First-principles data

PET-OMat-S (machine-learned potential) gives the point defect V_Ge^0 (site 2 of 2) in ordered Ge0.2Si0.8 [#8] (30-atom cell, Si-rich) a formation energy of 3.47 eV.
PET-OMat-S (machine-learned potential) predicts that the point defect Ti_S^0 in titanium monosulphide (TiS) [#187] (36-atom cell, Ti-rich) has a formation energy of 2.65 eV.
DFT (LDA) predicts that the point defect Ta_Hf^0 in hafnium tantalum carbide HfTa2C3 [#164] (24-atom cell, from the pure elements) (remark: doubtful: it includes the strain energy of another functional's geometry) has a formation energy of 0.97 eV.
WC gives the point defect V_Se^0 in Bi1 Se1 Te1 Tl1 [#160] (28-atom cell, from the pure elements) (remark: doubtful) a formation energy of 1.90 eV.